Simulation summary

Task: estimate the optB88-vdW//rev-vdW-DF2 result for SiClI2(ads) on the mixed Ni–Si termination of NiSi(010) (unit cell edges b < a < c) (remark: the same calculation in rev-vdW-DF2 missed its lab check).
Answer: formation energy (gas-phase reference states: HCl, SiH4, HI, H2) -3.81 eV

Task: estimate the RPBE//rev-vdW-DF2 result for SiH3 adsorbed on the (111) surface of Rh precovered with 2.5 Me-amd per nm² (1.57 nm² cell, Me-amd: N,N'-dimethylacetamidinate) (remark: the same calculation in rev-vdW-DF2 missed its lab check on clean surfaces; a bond is so stretched that an adsorbate may be little more than its pieces).
Answer: formation energy relative to SiH4(g) and H2(g) -1.38 eV

Q: What does HSE give for Cl_i in a-In-Ga-Zn-O (In:Ga:Zn = 2:2:1) (at a site where it rests at charge -1 as a chloride ion, with Cl bonded to In at 2.54 Å, Fermi level at the conduction band minimum, against ½Cl2) (remark: a learned potential made the glass; not checked against measurements; one site in one model; includes a lasting rearrangement of the glass)?
A: The E^f (q = -1) is -1.44 eV.

Task: estimate the RPBE//rev-vdW-DF2 result for CHCCHC adsorbed on Al/Cu-terminated θ-CuAl2(101) (remark: the same calculation in rev-vdW-DF2 missed its lab check).
Answer: formation energy relative to CH4(g) and H2(g) 7.80 eV

Q: What does r²SCAN+rVV10//rev-vdW-DF2 give for Ir(CH2CHCH2)(CH2CHCH) adsorbed on the Ir(100) surface (remark: the same calculation in rev-vdW-DF2 missed its lab check)?
A: The formation energy referenced to solid Ir and gas-phase CH4 and H2 is 4.09 eV.

Q: What does r²SCAN give for interstitial H near the HfO2/GaAs(110) interface (1.9 Å into the GaAs from interface 2, the lower (110) face of GaAs against HfO2, bonded to 1 As + 1 Ga at charge +1, bonded to 1 Ga at charge -1, Fermi level at the VBM of GaAs, against H2 molecules) (remark: one site in one model; not checked against measurements)?
A: The defect formation energy E_f for q = 0 is 1.70 eV.

Q: What does RPBE//rev-vdW-DF2 give for Ni(tmeda)(C2H5)Cl adsorbed on Al-terminated NiAl(100) (tmeda: tetramethylethylenediamine) (remark: the same calculation in rev-vdW-DF2 missed its lab check; a bond is so stretched that an adsorbate may be little more than its pieces; a pose with a barely broken bond is lower; some starts fell apart, so it may be short-lived)?
A: The ΔEf (vs. Ni(s), CH4(g), NH3(g), HCl(g), H2(g)) is 8.29 eV.

Q: What does rev-vdW-DF2 give for atomic H adsorbed on Si-terminated tetragonal WSi2(112) precovered with 16.9 F per nm² (1.24 nm² cell) (remark: this method missed its lab check on clean surfaces; the surface itself rearranges; the layer rearranges into a lower form than its reference; the layer has a lower arrangement that the search missed; may include a further rebuilding of the surface)?
A: The formation energy relative to H2(g) is -0.31 eV and the ΔE_ads relative to the clean surface (positive = weaker adsorption) is 0.26 eV.

Q: What does r²SCAN give for substitutional Y on an Al site near the amorphous Al2O3/amorphous InGaZnO4 interface (0.5 Å into the amorphous InGaZnO4 from interface 2, at a site bonded to 4 O, Fermi level at the VBM of amorphous InGaZnO4, against hcp Y and fcc Al) (remark: one site in one model; includes a wider rearrangement of the stack; not converged with the cell's size; not checked against measurements)?
A: The defect formation energy E_f for q = 0 is 0.10 eV.

Task: estimate the HISS result for V_In near the In0.5Ga0.5As/InP(001) interface, with the In0.5Ga0.5As pseudomorphic (3.7 Å into the InP from interface 1, at a site bonded to 4 P, Fermi level at the VBM of In0.5Ga0.5As, against tetragonal In) (remark: one site in one model; the defect moves or rebonds away from this site; a hybrid's energy for a metal is a doubtful reference; not checked against measurements).
Answer: defect formation energy E_f for q = +1 3.58 eV and defect formation energy E_f for q = 0 4.49 eV

Q: What does optB88-vdW//rev-vdW-DF2 give for atomic H adsorbed on Al/Ir-terminated IrAl(110) precovered with 11.7 H per nm² (slab cell with a surface area of 1.02 nm²) (remark: the same calculation in rev-vdW-DF2 missed its lab check on clean surfaces)?
A: The formation energy relative to H2(g) is -0.40 eV and the ΔE_ads relative to the clean surface (positive = weaker adsorption) is 0.18 eV.

Q: What does HISS give for an O vacancy near the interface of Al2O3 on Si(001) (1.0 Å into the amorphous Al2O3 from interface 2, the lower (001) face of Si against Al2O3, at a site bonded to 2 Al + 1 Si, Fermi level at the VBM of Si, against O2 molecules) (remark: one site in one model; a nearby site is lower; a lower state of another sort isn't counted; not checked against measurements)?
A: The defect formation energy E_f for q = 0 is 4.84 eV.

Task: estimate the RPBE//rev-vdW-DF2 result for Al(acac)Cl adsorbed on Al-terminated Ni2Al3(10-11) (acac: acetylacetonate) (remark: the same calculation in rev-vdW-DF2 missed its lab check).
Answer: ΔEf (vs. Al(s), CH4(g), H2O(g), HCl(g), H2(g)) 2.55 eV

Task: estimate the HSE06 (relaxed in HSE06) result for F on O's site in amorphous In-Ga-Zn oxide (In:Ga:Zn = 1:4:1) (mean over sites, Fermi level at the conduction band minimum, against ½F2 and ½O2) (remark: a learned potential made the glass; not checked against measurements).
Answer: E^f (q = +1) -0.41 eV

Q: What does HSE give for Ga on the Si site near the a-SiO2/a-InGaZnO4 heterointerface (interface model 2) (2.8 Å into the amorphous SiO2 from interface 1, at a site bonded to 4 O, Fermi level at the VBM of amorphous InGaZnO4, against α-Ga and Si) (remark: one site in one model; a hybrid's energy for a metal is a doubtful reference; not checked against measurements)?
A: The defect formation energy E_f for q = +1 is 5.23 eV, the defect formation energy E_f for q = 0 is 6.02 eV and the defect formation energy E_f for q = -1 is 6.67 eV.

Task: estimate the HSE result for an O vacancy near the interface of orthorhombic HfO2(100) on amorphous Al2O3 (2.8 Å into the orthorhombic HfO2 from interface 2, at a site bonded to 4 Hf, Fermi level at the VBM of orthorhombic HfO2, against O2 molecules) (remark: one site in one model; not checked against measurements).
Answer: defect formation energy E_f for q = +1 2.46 eV, defect formation energy E_f for q = 0 6.17 eV, defect formation energy E_f for q = -1 11.51 eV and defect formation energy E_f for q = -2 17.10 eV